1. monoclinic LaAlSeS in Pm, monoclinic: HSE06 average distance from S to the nearest atom 2.429 Å
2. monoclinic Ag2CdSiSe2S2 in Pc, monoclinic: HSE06 average distance from S to the nearest atom 2.137 Å, average distance from Se to the nearest atom 2.283 Å
3. triclinic NaLa2TaS2O4 in P1, triclinic: r²SCAN average distance from S to the nearest atom 2.501 Å
4. monoclinic lithium sulfide (LiS8) in C2/m, monoclinic: rVV10 average distance from S to the nearest atom 1.928 Å
5. Ba2SeS5 in C2: r²SCAN average distance from S to the nearest atom 2.137 Å, average distance from Se to the nearest atom 2.224 Å